rev-vdW-DF2 gives *SiH3I → *SiH3 + *I on t-WSi2(112) (tetragonal phase, Si-terminated) a Si-I distance in the transition state (breaking bond) of 2.62 Å, a magnitude of the transition state's imaginary frequency (rigid slab) of 110 cm-1, a net Bader charge on the adsorbate in the transition state of 0.00 e and a zero-point correction to the forward barrier of -0.02 eV. scalar-relativistic LDA gives a neutral Sc atom interacting with a neutral Te atom in vacuum (lowest electronic state found, head-on collision, vs. center-of-mass energy) (remark: not checked against measurements) a distance of closest approach (at 1000 eV) of 0.607 Å and a distance of closest approach (at 3000 eV) of 0.4192 Å. GGA-PBEsol gives aluminum replacing molybdenum at a (112)[1-10] symmetrical tilt boundary in C11b MoSi2 (solute coverage of 1.22 nm⁻²) (remark: not checked against measurements) a segregation energy from the same sort of site in bulk MoSi2 (negative if bound) (most stable site) of -1.45 eV. LC-ωPBE-D3(BJ)/SMD//B3LYP-D4 with no outer waters gives the aqueous equilibrium [Ru(C2H3N3)(H2O)5]³⁺ + C2H3N3 ⇌ [Ru(C2H3N3)2(H2O)4]³⁺ + H2O (ligand, in any protonation state: 1,2,4-triazole) (remark: the same calculation in ωB97M-V/SMD missed its lab check; the method's mean absolute error on like measurements is 8.8 log units) a log10 of the binding constant at 25 °C of 9.0. ωB97M(2)//PBE0-D3(BJ) gives the gas-phase reaction Ta(iPr)F4 → TaHF4 + propene (remark: not checked against measurements) an activation enthalpy at 298 K (one step) of 136.6 kJ/mol. r²SCAN+rVV10//rev-vdW-DF2 gives the reaction N(CH3)2* + N2H4* → HN(CH3)2* + NH2NH* on Hf/N-terminated HfN(100) (remark: not checked against measurements; the program warned about an electronic state) a reaction energy (each species adsorbed separately) of -0.30 eV. HSE06-D3(BJ) on r²SCAN+rVV10 geometries gives antiparallel-stacked bilayer HfSe2 (AbC CbA) (registry given bottom first, anions in caps) (remark: not checked against measurements; sensitive to the layer spacing, which this method didn't relax) an energy relative to AbC AcB stacking of 114.59 meV per unit cell. a mean-field microkinetic model on RPBE//rev-vdW-DF2 (worse than guessing on published processes) predicts that the [RhCl(PF3)2]2/Si2H6 thermal ALD process for RhSi on Si-terminated RhSi(011) (MnP type, b < a < c setting) (doses: 10 Pa for 2 s then 100 Pa for 10 s, with 5 s purges) (remark: this model missed its lab check; growth from the precursor alone may be false; some by-products' volatility is assumed; saturation is unsure, as dense layers rebuild the surface; a dose's limit may be the assumed depth at some temperatures) has a lowest temperature of the ALD window (scanned from 50 to 400 °C) of 275 °C and a highest temperature of the ALD window (scanned from 50 to 400 °C) of 400 °C. PBEsol ΔSCF on r²SCAN+rVV10 geometries gives a surface Mg atom (bonded to 5 O, and to Cl of the adsorbate; level with the adsorbate-free surface's top heavy atom; one of 2 alike) beside intact adsorbed AlCl3 on bare MgO (100) substrate (θ = 0.71 nm⁻²) (remark: its lab check passed, but had no case like this; its calibration, in a metal, may not carry over) a core-level Mg 2p3/2 binding energy (from the vacuum level of the adsorbate-free surface, calibrated to one measured line) of 53.76 eV. harmonic transition-state theory on r²SCAN+rVV10//rev-vdW-DF2 predicts that Ru(10-11): cyclo[CCHCH(O)CHCH]* → cyclo[CCCH(O)CHCH]* + H* (remark: the same calculation in rev-vdW-DF2 missed its lab check on barriers) has a log10 of the forward rate constant in s⁻¹ (200 °C) of 4.9, a log10 of the forward rate constant in s⁻¹ (300 °C) of 6.4, a log10 of the forward rate constant in s⁻¹ (400 °C) of 7.4 and a log10 of the backward rate constant in s⁻¹ (300 °C, per site at unit coverages) of 7.2. ωB97M-V//ωB97X-D3(BJ) predicts that gaseous Ru(cod)(CO) (name: carbonyl(1,5-cyclooctadiene)ruthenium) has a ground-state spin multiplicity of 1. HSE06 + one-dimensional multiphonon theory predicts that Si_{N} in wurtzite AlN [#186] (M_tot = 1 μ_B at q = +4, M_tot = 2 μ_B at q = +3) (remark: it has rearranged away from the named sites; one charge is never the lowest (negative U); an unsure charge correction; one vibration describes it poorly; the repulsion is overstated; such values missed their lab check badly, and real capture can be far faster) has a direct multiphonon capture cross-section at 300 K (hole capture at charge +3) of 4.1e-22 cm², a direct multiphonon capture cross-section at 150 K (hole capture at charge +3) of 2.6e-24 cm², a direct multiphonon capture cross-section at 450 K (hole capture at charge +3) of 4.2e-21 cm², a direct multiphonon capture coefficient at 300 K (hole capture at charge +3) of 3.8e-15 cm³/s and an activation energy of the capture cross-section near 300 K (hole capture at charge +3) of 0.16 eV.